## one Ca atom on free-standing monolayer 1H-WSe2 with two neighbouring Se vacancies in the upper face, where it lands from below
r2SCAN+rVV10 results
electrons lost by Ca according to Bader charge analysis: 1.47 e
site-projected moment of Ca (Hirshfeld scheme): 0.00 μ_B
net spin magnetization: 0.0 μ_B
minimum Ca–Se distance: 2.69 Å
minimum Ca–W distance: 3.44 Å

## W (space group Pm-3n), Ca on W's site, the lowest of the inequivalent sites
r²SCAN results
QTAIM atomic charge q(Ca): 1.06 e
local magnetic moment on Ca: 0 μ_B
relaxation volume: 5.3 Å^3
minimum Ca-W distance: 2.60 Å